First-principles data

GGA-PBEsol gives hcp Al [P63/mmc] an electronic DOS in a window of about ±0.2 eV centered on the Fermi energy of 0.411 states/eV per atom and an average v_F of 15.07 10⁵ m/s.
SevenNet-l3i5 (machine-learned potential) predicts that Mo6Nb2Ti [P-1] has a ΔH_f of -0.14 eV per atom.
Experimentally, AlN (P63mc) has a band gap of 6.2 eV (adamantine, 300 K). DFT-LDA gives wurtzite AlN a calculated largest energy gap near the Fermi level of 4.365 eV and a calculated energy gap between occupied and unoccupied states of 4.365 eV.
HSE06 hybrid DFT gives MoYN3 [Ama2] a ΔH_f of -0.93 eV per atom.
r2SCAN+SOC gives a neutral Sc-on-Hf antisite (site 2 of 3) in ScHf5N6 [C2/m] (36-atom cell) an electronic DOS in a window of about ±0.4 eV centered on the Fermi energy of 0.276 states/eV per atom.
HSE06 hybrid DFT gives the (100) facet of ZnNiPt2 [I4/mmm] (7.8 Å thick layer) an electronic DOS in a window of about ±0.2 eV centered on the Fermi energy of 0.232 states/eV per atom, a spin polarisation of the electronic states near the Fermi level of -36.87 % and a largest local magnetic moment (spin contribution) of 1.381 μB.
HSE06 hybrid DFT predicts that silicon replacing arsenic in Ga4NP2As [Pmm2] (site fraction 1/4) (remark: doubtful) has a total spin moment per cell of 0.000 μB and a largest local magnetic moment (spin contribution) of 0.000 μB.
GGA-PBEsol predicts that Hg13Bi2Se9Te6 [P1] (far pair) has a calculated largest energy gap near the Fermi level of 0.204 eV and a calculated energy gap between occupied and unoccupied states of 0.000 eV.
HSE06+D3 gives a sheet of AsSBr [P21/m] (3-layer stack) a calculated minimum direct band gap of 2.098 eV.
vdW-DF-cx gives a sheet of Mo2Se3Te [C2/m] (2-layer stack) a VBM depth below vacuum of 4.78 eV.
r2SCAN meta-GGA gives germanium replacing vanadium in pyrochlore V2Y2O7 (site fraction 1/8) a substitution energy of 2.18 eV.
r2SCAN+SOC gives Zr5Si3 [P-31m] an electronic DOS in a window of about ±0.4 eV centered on the Fermi energy of 0.478 states/eV per atom.
GGA-PBEsol gives the (100) facet of CuPd2Fe [I4/mmm] (7.8 Å thick layer) a magnetic moment of 0.97 μB per atom.
r2SCAN+D3(BJ)-ATM predicts that a sheet of Pt2Sn2TiSe10 has a VBM depth below vacuum of 5.90 eV.
HSE06 hybrid DFT gives a (001) film of SnHfO4 (~10 Å thick, indexed on the ordered crystal's axes, outermost O replaced by Se) a conduction band minimum below the vacuum level of 6.03 eV.
DFT-LDA predicts that HgCd2SnSe4 [I-4] (remark: doubtful: it includes the strain energy of another functional's geometry) has a ΔE_mix vs. I-42m SnHg3Se4 and I-42m SnCd3Se4 of 2.413 meV atom⁻¹.